Computed values

Q: What does HSE06+D3(BJ) give for a Mo vacancy near the interface of amorphous SiO2 on monolayer MoS2 (3.1 Å into the monolayer MoS2 from interface 2, at a site bonded to 6 S) (remark: one site in one model; the carrier is trapped on other atoms nearby; this method missed its lab check)?
A: The isotropic Mo-95 hyperfine coupling of the atom with the most spin (charge state -1) is 51.6 MHz.